First-principles data

With PBE0, we obtain for Ba2Sn3O8 [C2/m] a magnetic moment of 0.0 μB/atom. Calculations on Lu2SnO5 [Cmcm] with r2SCAN+rVV10 yield a magnetic moment of 0.0 μB/atom. Calculations on Th2Mo2C3 [C2/m] with r2SCAN yield a magnetic moment of 0.0 μB/atom. Calculations on KMgBi [P4/nmm] with r2SCAN+rVV10 yield a magnetic moment of 0.0 μB/atom. With r2SCAN, we obtain for Bi2TeO6 [Cmce] a magnetic moment of 0.0 μB/atom. With r2SCAN, we obtain for Mg2IrIn [P63/mmc] a magnetic moment of 0.0 μB/atom. Calculations on Cs2Cd3Te4 [Ibam] with r2SCAN+rVV10 yield a magnetic moment of 0.0 μB/atom. Calculations on Ga4SnSb2Te [I-42m] with r2SCAN yield a magnetic moment of 0.0 μB/atom. Calculations on tantalum digermanide (TaGe2) [P6222] with optB86b-vdW yield a magnetic moment of 0.0 μB/atom. Calculations on Ba2Mo3O10 [C2/m] with r2SCAN+U yield a magnetic moment of 0.0 μB/atom. With r2SCAN+rVV10, we obtain for Ca4Au3Sb [I4/mmm] a magnetic moment of 0.0 μB/atom. With HSE06+D3, we obtain for BaSnTeO6 [P312] a magnetic moment of 0.0 μB/atom.